Simulation summary

With r²SCAN+rVV10, we obtain for a 4-atom Fe cluster on monolayer MoS2 (lowest flat-lying form) (remark: the flat form isn't level) a minimum Fe-Fe interatomic distance in the cluster of 2.30 angstrom, a closest contact with a surface S atom of 2.22 angstrom, an overall charge state of the cluster from Bader charge analysis of 1.29 e, a net Hirshfeld spin moment of the cluster of 12.2 μB and an adhesion energy relative to the free cluster frozen in its supported geometry (positive = bound) of 3.43 eV.
With r²SCAN+rVV10, we obtain for iron cluster containing 6 atoms, supported on tungsten(110) (lowest heaped or upright form) a minimum Fe-Fe interatomic distance in the cluster of 2.29 angstrom, a closest contact with a surface W atom of 2.41 angstrom, an overall charge state of the cluster from Bader charge analysis of 0.00 e, a net Hirshfeld spin moment of the cluster of 17.5 μB and an adhesion energy relative to the free cluster frozen in its supported geometry (positive = bound) of 15.26 eV.
With PBEsol, we obtain for a 5-atom Fe cluster on bare Ti-terminated TiN(111) (lowest heaped or upright form) (remark: the slab's magnetism may be an artefact) a minimum Fe-Fe interatomic distance in the cluster of 2.23 angstrom, a closest contact with a surface Ti atom of 2.44 angstrom, an overall charge state of the cluster from Bader charge analysis of -2.01 e, a net Hirshfeld spin moment of the cluster of 12.2 μB and an adhesion energy relative to the free cluster frozen in its supported geometry (positive = bound) of 10.51 eV.
Calculations on Fe_2/ML-WSe$_{2}$ (ML = monolayer) (lowest flat-lying form) with r²SCAN+rVV10 (remark: the flat form isn't level) yield a minimum Fe-Fe interatomic distance in the cluster of 2.21 angstrom, a closest contact with a surface Se atom of 2.31 angstrom, an overall charge state of the cluster from Bader charge analysis of 0.53 e, a net Hirshfeld spin moment of the cluster of 6.2 μB and an adhesion energy relative to the free cluster frozen in its supported geometry (positive = bound) of 1.50 eV.